Calculations on the aqueous conversion of [Ba(H2PO4)(H2O)8]⁺ (tricapped trigonal prismatic, singlet, ligand bound by 1 phosphoryl O, protonated at phosphoryl O ×2) to [Ba(H2PO4)(H2O)8]⁺ (tricapped trigonal prismatic, singlet, ligand bound by 1 phosphoryl OH, protonated at coordinated phosphoryl O and phosphoryl O) (ligand, in any protonation state: phosphate) with PBE0-D3(BJ)/SMD//B3LYP-D4 with no outer waters (remark: not checked against measurements) yield a standard Gibbs energy change at 25 °C of -3.2 kJ/mol.
Calculations on the aqueous conversion of [CeCl2(H2O)6]²⁺ (square antiprismatic, singlet) to [CeCl2(H2O)5]²⁺ (pentagonal bipyramidal, singlet) (balanced with H2O(l)) with r²SCAN-D4/SMD//B3LYP-D4 with no outer waters (remark: not checked against measurements) yield a standard Gibbs energy change at 25 °C of 15.8 kJ/mol.
With ωB97M-V/SMD//B3LYP-D4 with 12 explicit outer waters and a learned potential's vibrations, we obtain for the aqueous conversion of [Cu(CH3O3S)(H2O)3] (tetrahedral, singlet, ligand bound by 1 sulfuryl O) to [Cu(CH3O3S)(H2O)2] (T-shaped, singlet, ligand bound by 1 sulfuryl O) (balanced by liquid water; ligand, in any protonation state: methanesulfonate) (remark: not checked against measurements; unsure by about 10 kJ/mol) a standard Gibbs energy change at 25 °C of 14.0 kJ/mol.
With PBE0-D3(BJ)/SMD//B3LYP-D4 with no outer waters, we obtain for the aqueous conversion of [Sr(C3H2O4)(H2O)6] (square antiprismatic, singlet, ligand bound by 2 carboxyl O) to [Sr(C3H2O4)(H2O)6] (capped trigonal prismatic, singlet, ligand bound by 1 carboxyl O) (ligand, in any protonation state: malonate) (remark: not checked against measurements) a standard Gibbs energy change at 25 °C of -0.1 kJ/mol.